Calculated properties

gaseous TeH(CF3) (name: hydrido(trifluoromethyl)tellurium) was studied in ωB97M-V//ωB97X-D3(BJ), where its Te 5p character of the excess-electron orbital in the relaxed anion equals 57 %, its C 2s character of the excess-electron orbital in the relaxed anion equals 16 %, its C 2p character of the excess-electron orbital in the relaxed anion equals 12 %, its F 2p character of the excess-electron orbital in the relaxed anion equals 7 %, its fraction of the relaxed anion's excess-electron orbital outside the occupied free-atom shells equals 7 % and its RMS orbital radius of the additional electron in the relaxed negative ion equals 2.1 angstrom.

An O atom (bonded to 4 In at 2.08 to 2.19 Å) in amorphous In-Ga-Zn oxide (In:Ga:Zn = 2:2:1) (defect-free, quenched sample 7) was studied in LAK on r2SCAN geometries (remark: such values missed their lab check; a learned potential made the glass), where its ¹⁷O NMR quadrupolar coupling parameter C_Q equals 1.19 MHz.

Within ωB97M-V//r2SCAN+rVV10, the reaction O-H* + MoOF4 → O-MoOF3* + HF on hydroxylated monoclinic ZrO2(-111), with 4.5 bridging OH per nm² (1.33 nm² cell) (remark: not checked against measurements) is found to have a reaction energy from the separated reactants to the adsorbed products of -3.22 eV.

Within r2SCAN+rVV10, a free-standing Hf0.5Zr0.5O2 slab (parent phase: polar orthorhombic Pca21, orientation: (100), cation layers: 8) (polar along c, Hf and Zr ordered in alternate layers, after adsorption of 2 H2O on each face of the 26 Å² cell) (remark: not checked against measurements) is found to have a mean cation–O bond length for 2-coordinate O on the positively polarized surface of 2.01 angstrom, a mean Bader charge q_B of μ_2-O at the surface on the positive side of the polarization of -1.27 e, a mean cation–O bond length for 3-coordinate O on the positively polarized surface of 2.13 angstrom, a mean Bader charge q_B of μ_3-O at the surface on the positive side of the polarization of -1.34 e, a d_avg(OH–cation) for 2-fold coordination at the positive polar surface of 2.20 angstrom and a mean Bader charge on OH bonded to 2 cations at the positive polar face of -0.70 e.

Within r2SCAN+rVV10, the reaction H2(g) + Cl* → H* + HCl(g) (exchange with a surface group; the two bonds swap partners) at a surface Si atom that is rebonded to a step on Cl-covered Si(001)-2×1 with rebonded SB steps (4.73 nm² cell) is found to have a zero-point energy correction to the activation energy from the adsorbed state of 0.02 eV, a zero-point vibrational energy (ZPVE) correction to the TS energy, relative to the separated reactants of 0.08 eV, a ΔE_ZPE of adsorption, prior to reaction of 0.07 eV and a ZPE correction to the reaction energy, separated reactants → separated products of 0.08 eV.

the gas-phase reaction Co(CO)3(NO) → Co(CO)3 + NO was studied in a collision-limit estimate on ωB97M(2)//PBE0-D3(BJ) with Lindemann falloff (remark: not checked against measurements; far from the other functionals), where its log10 of the upper limit to the rate constant in s⁻¹ at 300 °C in 100 Pa of N2 equals -10.5.

Hf0.5Zr0.5O2 in the tetragonal P42/nmc structure with Ga replacing 12.5% of the cations, charge-balanced by vacancies on 3.12% of the O sites (zero stress, one Hf14Zr14Ga4O62 special quasirandom structure (SQS)) was studied in LDA (remark: the same calculation in r2SCAN+rVV10 missed its lab check; the tetragonal cell is distorted, and is tetragonal only on average), where its total energy relative to the ferroelectric orthorhombic phase (Pca21) equals -43.5 meV per formula unit.

Within CCSD(T)//ωB97X-D3(BJ), the gas-phase dissociative ionization e⁻ + Mo(NtBu)H → MoH + NtBu⁺ (rearranged) + 2 e⁻ (remark: not checked against measurements; some of this molecule's thresholds have a large triples correction) is found to have a thermodynamic threshold energy at 0 K of 10.48 eV.

Within r2SCAN, a Zn atom (bonded to 4 O; 2.93 Å from the defect) at interstitial H (charge -1; as H on metal; nearest metals Ga at 1.6 Å, Ga at 2.4 Å, Zn at 2.4 Å, Zn at 2.9 Å and In at 3.2 Å) in amorphous In-Ga-Zn-O (In:Ga:Zn = 5:1:6) (remark: such values missed their lab check; a learned potential made the glass; usually not the lowest form at this charge) is found to have a ⁶⁷Zn NQCC (C_Q) of 29.3 MHz and a η_Q of 0.49.

Within ωB97M-V//ωB97X-D3(BJ), the CCl3 + I⁻ channel of DEA to gaseous CCl3I (remark: not checked against measurements) is found to have a thermodynamic threshold energy at 0 K of -1.37 eV.

Within r2SCAN+rVV10, the reaction C3H9Si* + H2 → C3H10Si + H* at a full inhibitor layer of chlorotrimethylsilane (bound by SiMe3Cl → SiC3H9* + Cl*; 2.0 per nm²) on bare Mo(110) (1.54 nm² cell) (remark: the saddle covers only an earlier part of the step) is found to have a d_TS(H–Si) of the bond formed in the reaction of 3.57 angstrom, an interatomic H–H distance at the TS for a bond that breaks of 0.77 angstrom, a smallest of the 3 scissile silicon–molybdenum bond distances at the transition state of 2.62 angstrom, a longest of the 3 scissile Si–Mo bond lengths in the TS geometry of 2.80 angstrom, a C-Mo interatomic distance at the TS geometry (shorter of two bonds broken in the reaction) of 2.62 angstrom and a carbon–molybdenum distance in the transition state for the longer of the two such bonds broken in the reaction of 2.69 angstrom.

Within r2SCAN + T-matrix and Boltzmann transport, Rh_Ge in diamond-cubic Ge in Fd-3m, cubic (charge -1, defect conc. 1E20 cm-3, w/o free-carrier scattering) (remark: this method missed its lab check on dopants that give free carriers; rough, as its electronic state depends on the k-points) is found to have an average phonon-defect scattering rate at 0.5 THz due to the mass difference only of 0.0019 ns⁻¹, an average phonon-defect scattering rate at 1 THz due to the mass difference only of 0.037 ns⁻¹, an average phonon-defect scattering rate at 1.5 THz due to the mass difference only of 0.30 ns⁻¹, an average phonon-defect scattering rate at 2 THz due to the mass difference only of 3.0 ns⁻¹, an average phonon-defect scattering rate at 3 THz due to the mass difference only of 4.2 ns⁻¹ and an average phonon-defect scattering rate at 4 THz due to the mass difference only of 1.5 ns⁻¹.

Within r2SCAN, Al at the (20-21)[1-210] symmetric tilt grain boundary in hcp Ru (substituting for Ru 1.2 Å from the boundary plane, one solute atom per 0.72 nm²) (remark: this method missed its lab check) is found to have an energy of the segregated solute minus that of the solute on a substitutional site in bulk Ru of -0.18 eV.

An In atom (bonded to 5 O; 3.78 Å from the defect) at an O vacancy holding one H (charge -1; as H on metal; the missing O was bonded to 2 Ga and 1 Zn; nearest metals Zn at 1.4 Å, Ga at 1.4 Å, Ga at 2.0 Å, Zn at 3.4 Å and Zn at 3.7 Å) in a-InGaZnO4 model prepared by cooling at 3 K/ps was studied in r2SCAN (remark: such values missed their lab check, which had only other elements; a learned potential made the glass; it may ionize in a larger cell; metals trap two of the electrons, and in HSE06 such forms are almost never as stable as charge +1), where its quadrupole coupling constant C_Q of ¹¹⁵In equals -138 MHz and its η_Q equals 0.75.

Ca_In in bixbyite In2O3 (charge +1, spin 1, on the In site with 6 O at a mean 2.18 Å, about Ci symmetry, nucleus: In with 6 O at 2.12 to 2.32 Å, 4.81 Å from the atom with the most spin, mean of 2 alike) was studied in PBEsol on HSE06 geometries (remark: a lower, rearranged state exists; the isotropic part lacks core polarization), where its Fermi contact hyperfine parameter a of ¹¹⁵In equals -35.6 MHz and its axial hyperfine parameter b for indium-115 (with A∥ = a + 2b) equals 1.26 MHz.

Within r2SCAN with HSE06 band edges, Cr_Al in CuAu-ordered Ga0.5Al0.5As (ordered alloy, chemical potentials referenced to the elemental phases) (remark: not checked against measurements) is found to have a formation energy (E_F = E_g/2) of 1.91 eV and a preferred defect charge q with the electron chemical potential at mid-gap of 0.00 e.

O-vacancy defect near the interface between Al2O3 and Al0.25Ga0.75N(0001) (depth 2.7 Å in a-Al2O3 from interface 1 with the Ga face (0001) of Al0.25Ga0.75N, site with 4 Al neighbours, E_F = E_V(Al0.25Ga0.75N), referenced to isolated O2 molecules) was studied in HISS (remark: one site in one model; includes a wider rearrangement of the stack; not checked against measurements), where its ΔH_f (q = 0) equals 5.97 eV.

Within HSE06 ΔSCF on r2SCAN+rVV10 geometries, a surface Si atom (bonded to 3 C, and to O of the adsorbate; 1.7 Å below the adsorbate-free surface's top heavy atom) beside reacted atomic O (turned into HO2 (with OH from the slab, on Si)) on 4H-SiC(0001) surface functionalized with one OH at each top-layer Si site (adsorbed at an areal density of 1.02/nm²) (remark: an idealized termination; other products may be lower) is found to have a binding energy E_b of the silicon 2p3/2 level with respect to the vacuum level of the surface without adsorbates (calibrated to one measured line) of 105.87 eV and a silicon 2p3/2 core-electron binding energy shift (ΔCEBE) from the same level in the substrate of 0.40 eV.

The reaction Cl* + H* → HCl(g) (recombinative desorption) at an adatom and the nearest rest atom (Ge-Cl and Ge-H) on otherwise clean Si(111)-2×2 with adatoms (periodic surface cell, 1.54 nm²) was studied in HSE06-D3(BJ)//r2SCAN+rVV10 (remark: not checked against measurements; its electronic state is in doubt), where its ΔE_rxn (adsorbed products, before desorption) equals 1.62 eV and its desorption energy of the gaseous product equals 0.09 eV.

Within r2SCAN-D4//PBE0-D3(BJ), the gas-phase reaction ScCl2(SH) → ScCl2 + SH (remark: not checked against measurements) is found to have a bond dissociation enthalpy at 298 K of 382.8 kJ/mol.

the reaction Ti(HN(CH3)2)(N(CH3)2)(NH2)* → Ti(N(CH3)2)(NH2)* + HN(CH3)2* on N/Ti-terminated TiN(100) was studied in harmonic transition-state theory on RPBE//rev-vdW-DF2, where its log10 of the forward rate constant in s⁻¹ at 200 °C equals 8.8, its log10 of the forward rate constant in s⁻¹ at 300 °C equals 9.7, its log10 of the forward rate constant in s⁻¹ at 400 °C equals 10.4 and its log10 of the backward rate constant in site⁻¹ s⁻¹ at 300 °C and unit coverages equals 9.7.

Within PBEsol + Landauer transport, the fcc Rh(111) / 4 atomic planes of Mo2N (fcc metal with ordered N in half of its octahedral holes)(001) / fcc Rh(111) junction (bottom-to-top order, 15:5:15 commensurate interface supercell (surface cells per layer), max. strain 2.5%, layer-to-layer twist of close-packed rows 4°, then 4°, top electrode twinned with respect to the bottom one) (remark: the same calculation in r2SCAN missed its lab check on sharp joins of pure metals; an idealized interface) is found to have an area-specific resistance of 2.20 fΩ m², an average electron reflection coefficient of 83.1 % and a Landauer–Büttiker conductance per unit area of 0.3779 ×10¹⁵ S/m².

Within a collision-limit estimate on PBE0-D3(BJ), the gas-phase reaction AlMe2(iPr-amd) → AlMe2 + iPr-amd (iPr-amd: N,N'-diisopropylacetamidinato) (remark: not checked against measurements) is found to have a log₁₀ of the upper-bound high-pressure-limit rate coefficient in s⁻¹ at 200 °C of -33.9, a log₁₀ of the upper-bound high-pressure-limit rate coefficient in s⁻¹ at 300 °C of -24.4 and a log₁₀ of the upper-bound high-pressure-limit rate coefficient in s⁻¹ at 400 °C of -17.8.

the gas-phase dissociation GeEtCl⁻ → GeCl⁻ + C2H5 was studied in ωB97M-V//ωB97X-D3(BJ) (remark: not checked against measurements), where its fragmentation energy at 0 K equals 2.34 eV.